Computed values

* Ti3RuCu2 (space group P4/mmm, No. 123): r²SCAN first-neighbor distance r(Ti–Cu) 2.61 Å, first-neighbor distance r(Ti–Ru) 2.65 Å
* RbAg2AuS2 (space group C2/m, No. 12): r2SCAN+rVV10 E_hull 20 meV/atom, crystal binding energy relative to isolated atoms 3.33 eV/atom, mass per unit volume 5.88 g/cm3, heat of formation with spin-orbit effects included -0.474 eV/atom